Computed values

| Crystal | Symmetry | Method | Remark | Bulk modulus B [GPa] |
|---|---|---|---|---|
| tetragonal In₂Al₂AsSb₃ | P4̄m2 | DFT (r2SCAN) | - | 53 |
| cubic Mg₃HgSe₄ | Pm3̄m | hybrid DFT (HSE06) | - | 68 |
| trigonal TlPbGaF₆ | P3 | DFT (r2SCAN) | - | 20 |
| In4SSe | C2/m | rVV10 | - | 26 |
| tetragonal Zr₂NiIn | P4/mmm | DFT-PBEsol | - | 120 |
| Zn2AlBiO6 | R3 | DFT-PBEsol | - | 158 |
| tetragonal BeCu₂Br₄ | I4̄2m | PET-OMat-S+D3(BJ) (machine-learned potential) | - | 32 |
| tetragonal PdPt₅Fe₂ | I4/mmm | PET-OMat-S (machine-learned potential) | not the ground state | 195 |
| tetragonal Zr₄IrGa | I422 | PET-OMat-S (machine-learned potential) | - | 114 |
| trigonal BaScHg₂Al₂ | P3̄m1 | SevenNet-l3i5 (machine-learned potential) | - | 50 |
| cubic RbSrMg₄ | F4̄3m | PET-OMAD-S (machine-learned potential) | - | 19 |
| Ag2HfBr2Cl4 | C2/m | PET-OMAD-S+D3(BJ) (machine-learned potential) | - | 23 |
| cubic Ti₂MoAu | Fm3̄m | DFT-PBEsol | - | 185 |
| HfTiMnNi | P4mm | DFT-PBEsol | - | 178 |
| monoclinic Ag₂Al₂TeSe₃ | Pm | PET-MAD-S 1.6 (machine-learned potential) | - | 47 |
| rhombohedral TiTaNb₂Mo₄ | R3̄m | PET-MAD-S 1.6 (machine-learned potential) | - | 153 |
| tetragonal CsMg₄PAs₂ | P4/mmm | vdW-DF-cx | - | 31 |
| tetragonal HfCo₂Au | P4/mmm | DFT-PBEsol | - | 208 |
| tetragonal CuAl₃Sb₂Te₂ | P4̄m2 | DFT-PBEsol | - | 56 |
| trigonal TiMoHfC₃ | P3m1 | PET-OMat-S (machine-learned potential) | - | 167 |
| Ga4BP5 | I-4m2 | PET-OMat-S+D3(BJ) (machine-learned potential) | - | 95 |
| monoclinic Mg₂SnPbS₂Se₂ | Cm | PET-OMAD-S+D3(BJ) (machine-learned potential) | - | 64 |
| orthorhombic ScZr₃N₄ | Cmmm | PET-OMat-S (machine-learned potential) | - | 225 |
| cubic Sc₆Ga₂O | Fm3̄m | DFT (r2SCAN) | - | 86 |